Within PBEsol+U, cubic Rh4ZnMgO8 (F-43m) is found to have a calculated band gap of 0.90 eV.

Na4SnS4 (P-421c) was studied in GGA-PBE, where its calculated band gap equals 2.08 eV. As measured, Na4SnS4 (tetragonal, second modification) has a band gap of 3.25 eV.